BiF3 (Pnma), (100)-oriented surface, 16.3 Å slab by vdW-DF3-opt1 (remark: doubtful: it includes the strain energy of another functional's geometry) -> surface energy 0.78 J/m2
Te (Pm-3m), (110)-oriented surface, 11.1 Å slab by SevenNet-0 (machine-learned potential) -> surface energy 0.07 J/m2
Co5Ir (P-62m), (10-10)-oriented surface, 15.1 Å slab by GGA-PBEsol -> surface energy 2.87 J/m2
Al5Ni2Ta (I4/mmm), (100)-oriented surface, 9.8 Å slab by DFT-LDA (remark: doubtful: it includes the strain energy of another functional's geometry) -> surface energy 2.09 J/m2
Al5NiCo2 (I4mm), (100)-oriented surface, 5.9 Å slab by SevenNet-0 (machine-learned potential) -> surface energy 1.25 J/m2
In2Au3Pt (C2/m), (100)-oriented surface, 12.7 Å slab by GGA-PBEsol -> surface energy 1.01 J/m2
NaIO3 (Pnma), (100)-oriented surface, 6.4 Å slab by MACE-MPA-0 (machine-learned potential) -> surface energy 0.35 J/m2
CdMgSeTe (Cc), (010)-oriented surface, 8.8 Å slab by HSE -> surface energy 0.31 J/m2
ZrCuSi (Pnma), (001) surface, 7.2 Å film by r²SCAN -> surface energy 2.36 J/m2
In4ZnCa (Cmcm), (110)-oriented surface, 8.6 Å slab by GGA-PBEsol -> surface energy 0.65 J/m2
CdGeN2 (I-42d), (110) surface, 5.2 Å film by vdW-DF-C09 (remark: doubtful: it includes the strain energy of another functional's geometry) -> surface energy 1.87 J/m2
TaRb3Se2Po2 (Fmm2), (110)-oriented surface, 17.0 Å slab by DFT-LDA -> surface energy 0.25 J/m2
Bi2AcLi2Rb (P-3m1), (11-20)-oriented surface, 7.3 Å slab by GGA-PBEsol -> surface energy 0.58 J/m2
Ti4NiZn (P4/mmm), (110) surface, 4.2 Å film by SG4 -> surface energy 2.09 J/m2
Y2NBi (P4/nmm), (100) surface, 9.0 Å film by MACE-MPA-0 (machine-learned potential) -> surface energy 0.93 J/m2
BiAu2Pd2 (P4/mbm), (100)-oriented surface, 14.5 Å slab by GGA-PBEsol -> surface energy 1.20 J/m2
PtCo4 (I4/m), (110)-oriented surface, 12.0 Å slab by GGA-PBEsol -> surface energy 2.91 J/m2
PtCo2Ir (R-3m), (11-20)-oriented surface, 7.9 Å slab by SevenNet-0 (machine-learned potential) -> surface energy 2.32 J/m2
Cu3Ag (P4/mmm), (110)-oriented surface, 9.5 Å slab by EAM (force field) -> surface energy 1.18 J/m2
SnCuSb (P3m1), (11-20)-oriented surface, 8.1 Å slab by GGA-PBEsol -> surface energy 0.78 J/m2
Bi2Ga (I4/mmm), (100)-oriented surface, 9.3 Å slab by r²SCAN -> surface energy 0.38 J/m2
HfRh3Ge2 (P63/mmc), (10-10) surface, 3.7 Å film by r2SCAN+SOC (remark: doubtful: it includes the strain energy of another functional's geometry) -> surface energy 1.87 J/m2
TcCs2F6 (P-3m1), (11-20)-oriented surface, 9.3 Å slab by PET-OMAD-S (machine-learned potential) -> surface energy 0.28 J/m2
IrYCa (F-43m), (110)-oriented surface, 21.4 Å slab by PET-MAD-S 1.6+D3(BJ) (machine-learned potential) -> surface energy 1.11 J/m2